Computed values

| formula | theory | remark | σ[ε(+2/0)] over sites, both charges kept on one site [eV] |
|---|---|---|---|
| O-site vacancy in amorphous quaternary In–W–Zn–O, In:W:Zn = 3:1:2 | DD-PBE0 | a learned potential made the glass; not checked against measurements; single trapped electrons weren't searched, and may be lower in hybrids; at some sites another trap is over 1 eV lower | 0.34 |